First-principles data

PET-OMAD-S (machine-learned potential) predicts that a neutral V_Se center (site 4 of 4) in Sn3Ge5Se5Te3 in Cm, monoclinic (pure-element reservoirs, 32-atom supercell) (remark: doubtful: it includes the strain energy of another functional's geometry) has a formation energy of 2.16 eV.
HSE06 hybrid DFT gives a neutral H interstitial in Zr4C3P in P63/mmc (48-atom cell, from the pure elements) (remark: doubtful: it includes the strain energy of another functional's geometry) a formation energy of 0.81 eV.
GGA-PBEsol gives a neutral C_i center in Ni2Cu13 in P-1, triclinic (Cu-rich case, periodic cell with 30 atoms) a formation energy of 2.22 eV.
optB88-vdW predicts that a neutral V_Rh center (5-fold site) in Rh5Ge7 in I4mm, tetragonal (Ge-rich case, periodic cell with 36 atoms) (remark: doubtful: it includes the strain energy of another functional's geometry) has a formation energy of 1.49 eV.
HSE06 hybrid DFT gives a neutral Ar_i center in AuAg in P-3m1, trigonal (Au-rich case, periodic cell with 36 atoms) (remark: doubtful: it includes the strain energy of another functional's geometry) a formation energy of 7.40 eV.
r2SCAN+D4 predicts that a neutral Sb vacancy (site 4 of 4) in Ga3AlSb4 in Pm (32-atom cell, from the pure elements) has a formation energy of 3.64 eV.
GGA-PBEsol gives a neutral V_Zn center in Cd2HgZnTe4 in Pmm2, orthorhombic (pure-element reservoirs, 32-atom supercell) (remark: doubtful) a formation energy of 1.89 eV.
PET-OMat-S+D3(BJ) (machine-learned potential) predicts that a neutral Na_Al center in NaAlPb2O6 in R3, rhombohedral (pure-element reservoirs, 40-atom supercell) has a formation energy of 7.85 eV.
DFT-LDA gives a neutral V_Ge center (site 7 of 12) in SnGe12Si in R3m, rhombohedral (pure-element reservoirs, 42-atom supercell) (remark: doubtful: it includes the strain energy of another functional's geometry) a formation energy of 2.60 eV.
PET-OMat-S (machine-learned potential) gives a neutral H_i center in Ti5C3P2 in R-3m, rhombohedral (pure-element reservoirs, 40-atom supercell) a formation energy of 0.78 eV.
GGA-PBEsol predicts that a neutral Sr_i center in SrYAl4 in F-43m, cubic (pure-element reservoirs, 24-atom supercell) has a formation energy of 5.19 eV.
MACE-MPA-0 (machine-learned potential) gives a neutral K_Cs center in CsK2RhO2 in I4/mmm, tetragonal (pure-element reservoirs, 30-atom supercell) a formation energy of -0.01 eV.
r2SCAN+D3(BJ) gives a neutral V_S center (site 1 of 4) in HfSnS2Te2 in P3m1, trigonal (pure-element reservoirs, 36-atom supercell) a formation energy of 4.23 eV.
HSE06 hybrid DFT predicts that a neutral Ta-on-W antisite in Ta2V3W in R-3m (24-atom cell, from the pure elements) (remark: doubtful: it includes the strain energy of another functional's geometry) has a formation energy of 0.77 eV.
GGA-PBEsol predicts that a neutral V_K center in K4Ta3NbO12 in Im-3m, cubic (pure-element reservoirs, 40-atom supercell) has a formation energy of 4.43 eV.
PET-OMat-S (machine-learned potential) predicts that a neutral V_Ni center in ScRuNiSi2 in I-4m2, tetragonal (pure-element reservoirs, 25-atom supercell) has a formation energy of 2.31 eV.
OFR2 gives a neutral V_Al center (site 3 of 3) in AgAl5 in P4/mmm, tetragonal (Al-rich case, periodic cell with 24 atoms) (remark: doubtful: it includes the strain energy of another functional's geometry) a formation energy of 0.60 eV.
HSE06 hybrid DFT gives a neutral Al interstitial in SrCaAl4O8 in Imm2 (42-atom cell, from the pure elements) a formation energy of 4.22 eV.
GGA-PBEsol predicts that a neutral V_Pt center in Sc2Pt2In in P4/mbm, tetragonal (pure-element reservoirs, 30-atom supercell) has a formation energy of 2.00 eV.
r2SCAN meta-GGA gives a neutral V_Te center (site 3 of 7) in CdZn7SeTe7 in Pm, monoclinic (pure-element reservoirs, 32-atom supercell) a formation energy of 3.38 eV.
PET-OMAD-S (machine-learned potential) predicts that a neutral Ge vacancy (site 5 of 5) in Sn2Ge5Si in Pm (32-atom cell, from the pure elements) has a formation energy of 1.89 eV.
PET-OMat-S (machine-learned potential) predicts that a neutral V_Fe center in FeCo2Pt in P4/mmm, tetragonal (pure-element reservoirs, 32-atom supercell) has a formation energy of 1.97 eV.
r2SCAN meta-GGA gives a neutral La interstitial in LaFeAl11 in P-1 (26-atom cell, from the pure elements) a formation energy of 4.69 eV.
GGA-PBEsol predicts that a neutral Mn_Se center in H2MnSeO5 in C2/c, monoclinic (pure-element reservoirs, 36-atom supercell) (remark: not the ground state) has a formation energy of -2.94 eV.
MACE-MPA-0 (machine-learned potential) predicts that a neutral Cu_Sb center in CaCu2Sb2O4Se2 in I4/mmm, tetragonal (pure-element reservoirs, 44-atom supercell) (remark: doubtful: it includes the strain energy of another functional's geometry) has a formation energy of 2.25 eV.
HSE06 hybrid DFT predicts that a neutral Sn-on-Si antisite in SnGeSi in P-3m1 (24-atom cell, from the pure elements) (remark: doubtful: it includes the strain energy of another functional's geometry) has a formation energy of -0.01 eV.
r2SCAN meta-GGA gives a neutral Ag_Mg center in KMgAgSe2 in Cmme, orthorhombic (pure-element reservoirs, 30-atom supercell) a formation energy of 3.15 eV.
MACE-MPA-0 (machine-learned potential) predicts that a neutral Au_Sn center (4-fold site) in Pd6AuSn12 in R-3, rhombohedral (pure-element reservoirs, 38-atom supercell) has a formation energy of 0.55 eV.
BEEF-vdW gives a neutral V_Zn center (site 6 of 8) in Zn2SeTe in P3m1, trigonal (pure-element reservoirs, 48-atom supercell) (remark: doubtful: it includes the strain energy of another functional's geometry) a formation energy of 1.50 eV.
r2SCAN meta-GGA gives a neutral V_S center (site 1 of 2) in CsRbNa2S2 in P4mm, tetragonal (pure-element reservoirs, 48-atom supercell) a formation energy of 4.72 eV.
GGA-PBEsol predicts that a neutral V_Ba center in Ba2PbB6O12 in R-3, rhombohedral (pure-element reservoirs, 42-atom supercell) has a formation energy of 7.80 eV.
GGA-PBEsol gives a neutral V_Pd center (site 3 of 4) in ScCr2Pd9 in P4/mmm, tetragonal (pure-element reservoirs, 48-atom supercell) (remark: not the ground state) a formation energy of 1.86 eV.